crystal  symmetry  system  theory  volume [Å³ per atom]
Ni2Cu4Al9  P-3m1  at 10 GPa  r²SCAN  13.2